Q: What does r²SCAN give for tetragonal Al6PAs5 in P-4m2, No. 115?
A: The formation energy is -0.65 eV atom⁻¹.

Task: estimate the GGA-PBEsol result for K2LaYTe4 in P2/m.
Answer: formation energy -1.42 eV atom⁻¹

Q: What does HSE give for cubic ZrMnCoGe in F-43m, No. 216 (-1.5% (001) biaxial strain)?
A: The ρ is 8.772 g/cc, the average nearest-neighbor distance ⟨d_NN⟩ is 2.575 Å, the shortest Zr–neighbor distance in the first coordination shell is 2.575 Å, the maximum first-shell bond length around zirconium is 2.575 Å and the out-of-plane strain normal to (001) is 1.037 %.

Task: estimate the GGA-PBEsol result for rhombohedral CdSn2As2 in R-3m, No. 166 (shear strain of +3% between the [11-20] and [1-100] directions).
Answer: N(E) within ~0.2 eV of E_F 0.283 states/eV per atom, elastic strain energy 1.971 meV per atom and shear stress 0.887 GPa